When CdTi2Mo (P4/mmm) is calculated with PET-OMat-S (machine-learned potential), the lowest optical phonon frequency at Γ (imaginary shown as negative) is 116.0 cm-1.
We ran GGA-PBEsol on Pd3Cu (Pmmm) and found that its lowest optical phonon frequency at Γ (imaginary shown as negative) is 95.63 cm-1, its electron-phonon coupling strength λ is 0.389 and its electron mean free path λ (300 K) is 8.292 nm.
We ran GGA-PBEsol on Y2C (Cmcm) and found that its lowest optical phonon frequency at Γ (imaginary shown as negative) is 80.81 cm-1.
When B2NP (P3m1) is calculated with GFN1-xTB (tight binding), the lowest optical phonon frequency at Γ (imaginary shown as negative) is 267.0 cm-1.